PBEsol run on NaInSe2 (11-20) surface [R-3m, #166], film 4.0 angstroms in thickness finished: ionization potential (IP) = 5.64 eV
PBE run on Fe5Ni3B4 [Pm] finished: electronic density of states near the Fermi level (within about 0.4 eV) = 0.746 states/eV per atom, electron spin polarization in an energy window around E_F = -32.03 %, largest single-site spin moment (m_max) = 1.995 μ_B, mixing energy relative to Ni2B and Fe2B in the I4/mcm structure = 42.86 meV per atom